Calculated properties

Task: estimate the RPBE//rev-vdW-DF2 result for the reaction Si3H8* → SiH3SiHSiH3* + H* on Si-terminated tetragonal MoSi2(112) precovered with 3.6 (Cp) per nm² (slab cell with a surface area of 1.65 nm²) (remark: the barrier may be too high, as the path starts above the reactants' lowest state; the layer rearranges into a higher form than its reference, and a lower one may exist; the search may have missed a lower arrangement of the layer; the reactant is unbound in this method, so this means little).
Answer: transition-state energy relative to the adsorbed reactant 2.27 eV

Q: What does DFT-r2SCAN give for an O atom (bonded to 4 In; 3.09 Å from the defect) at an O vacancy holding two H (charge 0; as two H on metals; the missing O was bonded to 2 In and 1 Ga; nearest metals In at 1.8 Å, Ga at 2.0 Å, In at 2.9 Å, Zn at 3.1 Å and In at 3.3 Å) in amorphous In-Ga-Zn oxide (In:Ga:Zn = 3:1:1) (remark: not checked against measurements; a learned potential made the glass; includes a lasting rearrangement of the glass; with the core hole its sign may differ)?
A: The initial-state O 1s core-level binding energy shift relative to the O average in the defect-free film is 1.07 eV and the defect-induced initial-state shift in the O 1s binding energy of the same atom is 0.37 eV.

Task: estimate the DD-r²SCAN result for Ge incorporated on the La sublattice in hexagonal lanthanum oxide (P-3m1, No. 164) (net magnetization 1 μB (q = -2), 0 μB (q = -3)) (remark: one charge is never the lowest (negative U); it has rearranged away from the named sites; such values missed their lab check).
Answer: Eem for electron capture at q = -2 (vertical, if radiative) 0.35 eV and vertical excitation energy from the defect level to the CBM, initial charge state -3 2.24 eV

Task: estimate the PBEsol on HSE06 geometries result for a H interstitial defect neighboring a P vacancy in gallium phosphide (charge +1, spin 1/2, about Cs symmetry, nucleus: H with 1 Ga at 1.60 Å, part of the defect, 2.79 Å from the atom with the most spin) (remark: this charge is never the stable one).
Answer: A_iso(¹H) 46.9 MHz, ¹H anisotropic hyperfine constant b (A∥ = a + 2b) 4.95 MHz and site spin magnetisation (Voronoi-cell integration) 0.106 electrons

Q: What does DFT-r2SCAN give for W substituting for Si at the (131) twin boundary in C54 TiSi2 (substituting for Si 3.2 Å from the boundary plane, one solute atom per 0.73 nm², with a the shortest axis and c the longest) (remark: not checked against measurements)?
A: The energy change on moving the solute from a substitutional site in bulk TiSi2 to the segregation site is -0.26 eV.

Task: estimate the DFT-HSE06 result for F on O's site next to La on Zr's site in HfZrO4 (Pc) (polar orthorhombic phase, Hf and Zr in alternate (001) planes, charge +1, spin 1/2, on the O site with 2 Hf and 1 Zr at a mean 2.11 Å, about C1 symmetry, nucleus: O with 1 O at 2.07 Å, 2 Hf at 2.20 to 2.33 Å and 2 Zr at 2.21 to 2.26 Å, 2.07 Å from the atom with the most spin) (remark: a lower, rearranged state exists).
Answer: oxygen-17 hyperfine interaction tensor eigenvalue closest to zero -6.89 MHz, intermediate-magnitude principal value of the ¹⁷O hyperfine tensor -7.32 MHz, oxygen-17 hyperfine interaction tensor eigenvalue farthest from zero -204 MHz and core contribution to the ¹⁷O Fermi contact term 56.4 MHz

Q: What does r²SCAN + Landauer transport give for the N-doped Σ3 (110) twist grain boundary of bcc W (at interstitial sites, 4.69 atoms nm⁻² of solute) (remark: this method missed its lab check on pure metals' clean boundaries; the functionals differ widely on the added resistance; may not be converged)?
A: The ΔRA relative to the clean boundary is -0.080 fΩ m², the specific resistance is 1.42 fΩ m², the mean electron reflection probability is 53.4 % and the G/A (Landauer) is 0.3747 ×10¹⁵ S/m².

Task: estimate the LAK on r²SCAN geometries result for cubic diamond (Fd-3m) with 0.781% substitution of C by Te (dopant density 1.4×10²¹ cm⁻³) (ordered neutral dopants, r2SCAN lattice parameters of the pristine host, site symmetry 3m, spin-orbit coupling neglected) (remark: not checked against measurements; another form is close in energy, and other methods may prefer it).
Answer: calculated in-gap impurity band centroid above the valence band edge 3.93 eV, calculated lowest energy of the dopant-induced band in the gap, referenced to the top of the valence band 3.65 eV, calculated high-energy edge of the impurity band in the forbidden gap, measured from the top of the valence band 4.10 eV, in-gap impurity band (IB) occupancy 100 %, percentage tellurium character of the dopant-induced band in the gap 36 % and contribution of the atoms neighboring Te to the in-gap impurity band 31 %

Task: estimate the RPBE//r²SCAN+rVV10 result for the reaction H2O(g) → OH* + H* (dissociative adsorption) at two neighbouring top atoms (bare C and bare C) on 4H-SiC(000-1), otherwise H-terminated (in-plane supercell area 0.98 nm²) (remark: not checked against measurements).
Answer: precursor-state adsorption energy before reaction (negative = bound) -0.09 eV and E_rxn (product vs. separated reactants) -2.36 eV

Q: What does r²SCAN+rVV10//rev-vdW-DF2 give for the reaction Nb(CH3)3Cl2* → Nb(CH2)(CH3)2Cl2* + H* on Si-terminated NbSi2(10-12) precovered with 13.7 Si per nm² (1.53 nm² cell) (remark: the same calculation in rev-vdW-DF2 missed its lab check on clean surfaces' barriers; an adsorbed state may be short-lived; a ligand has nearly left the adsorbed molecule; the layer has a lower arrangement that the search missed)?
A: The transition-state energy relative to the adsorbed reactant is 1.47 eV.

Q: What does HSE06-D3(BJ)//r²SCAN+rVV10 with a CCSD(T) cluster correction give for the reaction O-H* + SiH3(NiPr2) → O-SiH3* + HNiPr2 (first ligand exchange) on dried amorphous SiO2, with strained, exposed Si and 1.4 free OH per nm² (A_cell = 1.45 nm²) (remark: r2SCAN+rVV10 missed its lab check on barriers; a more strongly bound state lies off this path; may bind too strongly, as part of the slab is held; one patch of a glass that a learned potential made; the gas binds more strongly elsewhere, from where a barrier would be higher)?
A: The activation energy from the adsorbed state is 0.29 eV.

Q: What does r²SCAN+rVV10 give for the reaction Hf-O + HBr → Hf-Br + H-O of one molecule with one Hf-O bond in amorphous Hf2Si2O5N2 (at one 2.09 Å bond picked as typical, with the attacked Hf bonded to 5 O and 2 N, and the leaving O to 3 Hf at angles of 99° and 132° to the bond, in the product) (remark: a learned potential made the glass; other bonds change too; the molecule splits at another bond first; the attacked bond doesn't fully break)?
A: The distance between the attacked Hf and the leaving O is 2.29 angstrom, the Hf···Br separation of the attacked centre and the guest molecule's Br is 2.91 angstrom, the separation between the incoming molecule's Br and the transferred H is 3.89 angstrom and the leaving O–transferred H separation is 1.02 angstrom.

Q: What does r²SCAN on r²SCAN+rVV10 geometries give for the reaction Si-C + CH3OH → Si-OCH3 + H-C of one molecule with one Si-C bond in amorphous SiBCN with 8% H (modelled as Si28B24N54C8H10) (at one 1.9 Å bond picked as typical, with the attacked Si bonded to 3 N and 1 C, and the leaving C to 2 B and 2 Si at angles of 99°, 107° and 119° to the bond) (remark: barely checked against measurements; the glass is a bond-switching model; other bonds change too; this glass's gap and easiest reactions may be those of defects; probably about 0.2 eV too low, to judge by coupled cluster on molecules; the highest of 2 saddles)?
A: The ETS (vs. free gas + empty glass) is 6.53 eV.

Task: estimate the DFT-HSE06 result for a Si vacancy near the 4H-SiC/nitrided SiO2 interface, polar faces (3.2 Å into the 4H-SiC from interface 1, the Si face, (0001), of 4H-SiC against nitrided SiO2, at a site bonded to 4 C) (remark: one site in one model; this method missed its lab check).
Answer: isotropic C-13 hyperfine coupling of the atom with the largest spin density, charge state -2 60.0 MHz

Task: estimate the ωB97X-D3(BJ) result for the gas-phase ligand exchange RhHF5 + BH3 → RhH2F4 + BH2F (remark: a species has a lower, rearranged form).
Answer: Rh–F bond distance (reacting bond, first reactant) 1.90 angstrom, Mayer bond order in reactant 1 of the Rh–F bond involved in the reaction 0.77 and Hirshfeld partial charge on the Rh atom of the first reactant 0.92 e

Q: What does ωB97M-V//ωB97X-D3(BJ) give for the gas-phase dissociation Zr(NHMe)(NMe2)3⁺ → Zr(NHMe)(NMe2)2 + NMe2⁺ (rearranged) (remark: not checked against measurements)?
A: The dissociation energy (T = 0 K) is 2.71 eV.

Task: estimate the ωB97X-D3(BJ) result for the product complex of the gas-phase silylation Ni(Me-amd)2 + Si2H6 → Ni(Me-amd)(SiH3) + SiH3N(C(CH3)(NCH3))(CH3) (singlet; Me-amd: N,N'-dimethylacetamidinate).
Answer: nickel–nitrogen distance for the bond that the reaction cleaves 1.89 angstrom, Mayer bond order for the nickel–nitrogen bond that undergoes cleavage in the reaction 0.55, length of the silicon–silicon bond that breaks during the reaction 3.29 angstrom, Mayer BO for the Si-Si bond that undergoes cleavage 0.08, distance between the Ni and Si atoms that become bonded in the reaction 2.22 angstrom and Ni-Si Mayer bond order (bond formed by the reaction) 0.89

Q: What does PBEsol ΔSCF on r²SCAN+rVV10 geometries give for a C atom (in a molecule with no bond to the surface; bonded to 2 H, N and C; one of 2 alike) of intact adsorbed SiMe3(NEt2) on Ru(0001), with a full layer of H in fcc hollows (coverage 0.99 per nm²) (remark: not checked against measurements; at best metastable, as a reacted form is lower)?
A: The core-level C 1s binding-energy shift (relative to C bonded to 2 H, N and C in gaseous SiMe3(NEt2), after adding the adsorbate-free surface's work function) is -1.30 eV.

Q: What does r²SCAN+rVV10 give for the reaction NH3 → NH2* + H* (dissociative adsorption) on bare Ti(0001) facet (in-plane supercell area 1.19 nm²) (remark: not checked against measurements; r2SCAN+rVV10's magnetism here may be an artefact)?
A: The precursor-state adsorption energy before reaction (negative = bound) is -1.00 eV, the E_rxn (product vs. separated reactants) is -2.55 eV and the ΔE_rxn from the separated reactants to the product, at the most favourable site found is -2.94 eV.

Q: What does r²SCAN+rVV10 give for methanol adsorbed on clean TiC(100) (molecularly adsorbed at 0.82 per nm²) (remark: this method missed its lab check)?
A: The E_ads (negative for stable adsorption) is -0.84 eV.

Task: estimate the PBEsol on HSE06 geometries result for S incorporated on the O sublattice neighboring Li incorporated on the Ga sublattice in β-gallium oxide (charge -1, spin 1/2, on the Ga site with 4 O at a mean 1.84 Å and the O site with 3 Ga at a mean 1.91 Å, about Cs symmetry, nucleus: O with 4 Ga at 1.87 to 2.09 Å, 3.03 Å from the atom with the most spin, mean of 2 alike) (remark: this charge is never the stable one).
Answer: isotropic ¹⁷O hyperfine constant A_iso -5.33 MHz, ¹⁷O anisotropic HFCC A_aniso (A∥ = A_iso + 2A_aniso) -4.24 MHz, nuclear quadrupole coupling constant of ¹⁷O -2.51 MHz and site spin magnetisation (Voronoi-cell integration) 0.027 electrons

Task: estimate the r²SCAN ΔSCF on HSE06 geometries result for a Si atom (bonded to 3 O at 1.60 to 1.75 Å and 1 Hf at 2.96 Å; 1.3 Å from the defect's centre; 0.2 Å into the amorphous SiO2 from the interface) at an O vacancy (charge 0; 0.4 Å into the orthorhombic Hf0.5Zr0.5O2 from the interface) in a stack of orthorhombic Hf0.5Zr0.5O2(100) on amorphous SiO2 (remark: atoms' shifts narrowly missed their lab check; one small model of the interface; the alloy is an ordered stand-in; the frozen core made Si's shifts 12% too large in test molecules).
Answer: ΔEB(Si 2p) referenced to the average line position inside the a-SiO2 layer without the defect -1.39 eV

Task: estimate the ωB97M-V//ωB97X-D3(BJ) result for the gas-phase dissociation ScH(NMe2)2⁻ → ScH(NMe2)⁻ + NMe2 (remark: not checked against measurements).
Answer: dissociation energy (T = 0 K) 3.45 eV

Task: estimate the PBE0-D3(BJ) on r²SCAN+rVV10 geometries result for one H2O molecule in a-LaAlO3 (one amorphous cell, at the diffusion path's bottleneck, nearest atom 1.14 Å from its center in the gas-free matrix, minimum penetrant–matrix distance H–O 1.40 Å) (remark: not checked against measurements; a learned potential made the glass; bonds of the glass change; for the intact gas, which may also react with the glass; the gas reacts beyond the saddle; one of the path's saddles is unconfirmed, so the barrier may be too low; a lower path may be missing).
Answer: gas permeation barrier, taken as the maximum insertion energy along the easiest path through the glass with respect to the free gas 1.56 eV and diffusion activation energy ED (maximum along the most favourable pathway through the glass, measured from the most stable site) 2.68 eV

Q: What does RPBE on r²SCAN+rVV10 geometries give for a shorted capacitor of polar (Pca21) Hf0.5Zr0.5O2 (111) between Pt(111) electrodes (6 cation planes thick, ordered alloy, fcc Pt strained to fit the film, abrupt single-domain model, polarization counted from cubic fluorite, with 1/2 O removed for each outermost cation at its top interface) (remark: not checked against measurements; an electrode reconstructed)?
A: The interface-averaged electron Schottky barrier in the up-polarized state minus that in the down-polarized state is 0.06 eV and the energy asymmetry between the polar states, E(Pup) − E(P_down) is -0.17 J m⁻².

Q: What does harmonic transition-state theory on rev-vdW-DF2 give for Mo(NH2)Cl5* dissociation to MoCl5* + NH2* on β-Mo2N(001) (Mo/N termination) (remark: this method missed its lab check on barriers; the path may rise further; only an estimate, as no saddle converged; further bonds break past the saddle)?
A: The log10 kf(200 °C) in s⁻¹ is 8.4, the log10 kf(300 °C) in s⁻¹ is 9.1, the log10 kf(400 °C) in s⁻¹ is 9.7 and the lg(k_rev/s⁻¹) at 300 °C, site-normalised, unit coverages is -11.1.

Q: What does LAK on r²SCAN geometries give for an O atom (bonded to 1 In and 2 Zn; to 2 In and 2 Zn without the defect; 2.96 Å from the defect) at an O vacancy holding two H (charge 0; as two H on metals; the missing O was bonded to 4 In; nearest metals In at 2.1 Å, In at 2.3 Å, In at 2.4 Å, In at 2.8 Å and Zn at 3.7 Å) in amorphous In-Zn oxide (In:Zn = 2:1) (remark: such values missed their lab check; a learned potential made the glass; the sign means little, as η is near 1)?
A: The electric quadrupole coupling constant C_Q of the O-17 nucleus is -2.50 MHz.

Q: What does r²SCAN+rVV10 on rev-vdW-DF2 geometries give for an ordered monolayer of the thiol C12H10S (R-SH → RS* + ½ H2, R = biphenyl-4-yl) on bare RuAl(110) surface (remark: not checked against measurements; r2SCAN+rVV10's magnetism here may be an artefact; a small difference, which magnifies errors; at one density or more, a ring has leant over, and binds through its carbons)?
A: The grafting energy per additional molecule between grafting densities of 3.19 and 3.99 nm⁻² (negative = favourable) is -2.4 eV.

Task: estimate the harmonic transition-state theory on RPBE//rev-vdW-DF2 result for the surface reaction HF(a) → F(a) + H(a) over Al-terminated Al3Ti(110) precovered by F at 15.0 per nm² (slab cell with a surface area of 1.4 nm²) (remark: the surface itself rearranges; the layer rearranges into a lower form than its reference; the layer has a lower arrangement that the search missed; the barrier may be too high, as the path starts above the reactants' lowest state; counts from the reactant's rearranged layer; the top may be too high, as its layer is in a higher form than the reactant's; may include a further rebuilding of the surface; a lower path, on which other bonds change too, may exist; the saddle is mainly another motion than the bond's breaking).
Answer: log10 kf(200 °C) in s⁻¹ -9.7, log10 kf(300 °C) in s⁻¹ -6.0 and log10 kf(400 °C) in s⁻¹ -3.5

Task: estimate the HISS result for an O vacancy in amorphous Ga-Zn oxide (Ga:Zn = 1:5) (28 sampled sites that can trap electrons, Fermi level at the conduction band minimum) (remark: a learned potential made the glass; not checked against measurements).
Answer: site fraction with stable q = +2 4 %

Q: What does optB88-vdW//rev-vdW-DF2 give for SiHCl3* → SiCl3* + H* on Rh(100) (remark: not checked against measurements)?
A: The reaction energy for separately adsorbed reactants and products is -1.74 eV.

Task: estimate the ωB97X-D3(BJ) result for the protonolysis reaction MoOCl4(g) + CH3CH2OH(g) → MoO(CH3CH2O)Cl3(g) + HCl(g).
Answer: Mo–Cl bond distance (reacting bond, first reactant) 2.27 angstrom, Mayer bond order in reactant 1 of the Mo–Cl bond involved in the reaction 1.09, Hirshfeld partial charge on the Mo atom of the first reactant 0.82 e, H–O interatomic distance for the bond undergoing reaction in the second reactant 0.96 angstrom and Mayer bond order of the second reactant's reacting hydrogen–oxygen bond 0.98